SbAs (R-3m); r2SCAN+rVV10; mean Bader charge on antimony atoms: 0.31 e; mean Bader charge on arsenic atoms: -0.31 e
Co2Se3S (C2/m); r2SCAN+rVV10; DOS at the Fermi level: 0.57 per eV per atom
cubic Co10GeB3 (Fm-3m, cubic); r2SCAN + spin-orbit coupling; spin magnetization: 0.97 T
Sr5Fe4WO15 (C2/m); r2SCAN+U; pressure derivative of the band gap: -0.5 meV/GPa; theoretical slope of Eg versus the natural logarithm of volume: 0.08 eV; normalized volume derivative of the magnetic moment, (V/M)(dM/dV): 0.20; incompressibility K: 162 GPa
rhombohedral Mg4ZnSe5 (R3m, rhombohedral); r2SCAN+rVV10; electron effective mass mn* (density of states): 0.21 m0; conduction-band effective DOS at 300 K: 2.4e+18 cm⁻³; CB1–CB2 separation: 0.99 eV; effective mass (holes): 1.3 m0; density of states effective mass of holes: 2.6 m0; effective valence band density of states (300 K): 1.1e+20 cm⁻³
tetragonal FePd3 (I4/mmm, tetragonal); r2SCAN + spin-orbit coupling; magnetic anisotropy energy density: -1.75 MJ/m³; magnetic anisotropy energy (MAE): -0.63 meV per magnetic atom; spin magnetization: 0.84 T; vs measured: FePd3 (Cu3Au type, Pm-3m): saturation moment per atom 1.1 μB (atomically ordered, low temperature)
rhombohedral Sn4Sb3 (R-3m, rhombohedral); r2SCAN+rVV10; N(EF) with SOC: 0.31 per eV per atom
monoclinic C5H11N3S (P21/c, monoclinic); r2SCAN+rVV10; C 2p electron count per atom (filled states): 2.7; mean energy of the filled carbon 2p states measured from the valence band edge: -5.69 eV; H 1s electron count per atom (filled states): 0.6; mean energy of the filled hydrogen 1s states measured from the valence band edge: -5.96 eV; N 2p electron count per atom (filled states): 3.8; mean energy of the filled nitrogen 2p states measured from the valence band edge: -5.11 eV
rhombohedral InCr(BO3)2 (R-3, rhombohedral); r2SCAN+U shifted to the HSE06 gap; real part of the refractive index at 589 nm with the electric field perpendicular to c: 1.93; refractive index n in the crystallographic c direction at λ = 589 nm: 1.83
tetragonal K2AlHF4 (P4/mmm, tetragonal); r2SCAN shifted to the HSE06 gap; threshold energy for direct absorption of 1 per micrometer: 8.05 eV; theoretical absorption edge offset above Eg: 0.62 eV; threshold energy for direct absorption of 10 per micrometer: 8.38 eV; direct-transition absorption coefficient α(589 nm): 0.00 per μm; ideal PCE at 0.5 μm absorber thickness (direct transitions only): 0.0 %
BaSr2Au4 (Immm); r²SCAN; stiffness coefficient c11: 61.7 GPa; stiffness coefficient c12: 35.7 GPa; stiffness coefficient c13: 26.5 GPa; stiffness coefficient c22: 71.9 GPa; stiffness coefficient c23: 40.6 GPa; stiffness coefficient c33: 80.4 GPa
TaRh2Ir8 (C2/m); r²SCAN; E_f: -0.23 eV atom⁻¹
monoclinic Ca4Ag5Sn3 (Cm, monoclinic); r²SCAN; DOS at the Fermi level: 0.31 per eV per atom
triclinic Ti2ON2 (P1, triclinic); r2SCAN shifted to the HSE06 gap; theoretical absorption edge offset above Eg: 0.28 eV; threshold energy for direct absorption of 10 per micrometer: 2.91 eV; direct-transition absorption coefficient α(589 nm): 0.30 per μm; ideal PCE at 0.5 μm absorber thickness (direct transitions only): 15.1 %
Ag4GeO4 (P-1); r²SCAN; average QTAIM atomic volume of Ag: 18.3 Å3; average QTAIM atomic volume of Ge: 7.7 Å3; average QTAIM atomic volume of O: 12.5 Å3
tetragonal Y2SnGe2 (P4/mbm, tetragonal); r²SCAN; Y 4d electron count per atom (filled states): 2.1; mean energy of the filled yttrium 4d states measured from the Fermi level: -2.75 eV; Sn 5s electron count per atom (filled states): 1.5; mean energy of the filled tin 5s states measured from the Fermi level: -7.08 eV; Sn 5p electron count per atom (filled states): 2.5; mean energy of the filled tin 5p states measured from the Fermi level: -3.37 eV